{"compound": "Ca6Ge2O", "space_group": "P2_1/c", "method": "DFT-r2SCAN", "absolute value of the nuclear quadrupole coupling constant of oxygen [MHz]": 0.300, "highest pure quadrupole resonance frequency of oxygen [MHz]": 0.082}
{"compound": "C11H10Br2N4", "space_group": "C2/c", "method": "r²SCAN+rVV10", "nearest-neighbour H–N distance [angstrom]": 1.03, "nearest-neighbour C–H distance [angstrom]": 1.08, "nearest-neighbour C–N distance [angstrom]": 1.33, "first-neighbor distance r(C–C) [angstrom]": 1.38, "nearest-neighbour C–Br distance [angstrom]": 1.89}
{"compound": "CuLaBaSe2S", "space_group": "Cmcm", "method": "r²SCAN+rVV10", "electron density-of-states effective mass [mₑ]": 0.62, "effective DOS Nc (T = 300 K) [per cm³]": 1.2e+19, "energy difference between the first and second conduction bands [eV]": 0.49, "effective mass of a hole (m*h) [mₑ]": 1.2, "density-of-states mass md* for holes [mₑ]": 1.4, "300 K effective density of valence-band states NV [per cm³]": 4.2e+19}
{"compound": "CuLa6Sb2", "space_group": "P-62m", "method": "r²SCAN+rVV10", "nearest-neighbour La–Cu distance [angstrom]": 2.98, "nearest-neighbour La–Sb distance [angstrom]": 3.39}
{"compound": "BaFeP2O8", "space_group": "C2/m", "method": "r²SCAN+U", "elastic stiffness constant C46 [GPa]": 3.7}
{"compound": "FeMnTe4", "space_group": "P2/m", "method": "r²SCAN+rVV10", "Fermi-level density of states g(EF) in the presence of SOC [per eV per atom]": 0.56}
{"compound": "C24H22Cu2I2N4", "space_group": "P-1", "method": "r²SCAN+rVV10", "∂Eg/∂p [meV/GPa]": -34.7, "calculated volumetric deformation potential of the energy gap [eV]": 0.46, "calculated logarithmic volume derivative of the minimum direct bandgap [eV]": 0.20, "modulus of hydrostatic compression [GPa]": 13.4}
{"compound": "Fe2NiAl", "space_group": "F-43m", "method": "DFT-r2SCAN", "modulus of rigidity (G) [GPa]": 99.7, "Young modulus [GPa]": 253, "Poisson's ratio ν": 0.27, "ρ [g/cm3]": 7.06, "modulus of hydrostatic compression [GPa]": 181, "universal elastic anisotropy index": 1.2}